{"compound": "dissociative (e,2e) ionization of gas-phase BH₂(NCO) to NCO⁺ and neutral BH₂", "method": "r²SCAN-D4//ωB97X-D3(BJ)", "remark": "not checked against measurements", "thermochemical threshold energy at 0 K [eV]": 17.46}
{"compound": "the gas-phase dissociative electron attachment e⁻ + NH2Br → NH2 + Br⁻", "method": "PBE0-D3(BJ)//ωB97X-D3(BJ)", "remark": "not checked against measurements", "thermochemical threshold energy at 0 K [eV]": -1.13}
{"compound": "gas-phase ion-pair formation e⁻ + GaH(NMe2) → GaH⁺ + NMe2⁻ + e⁻", "method": "r²SCAN-D4//ωB97X-D3(BJ)", "remark": "not checked against measurements", "thermochemical threshold energy at 0 K [eV]": 9.64}
{"compound": "electron-impact cracking of MoHF₄ gas to MoHF₃⁺ + F + 2e⁻", "method": "B2GP-PLYP-D3(BJ)//ωB97X-D3(BJ)", "remark": "not checked against measurements", "thermochemical threshold energy at 0 K [eV]": 13.33}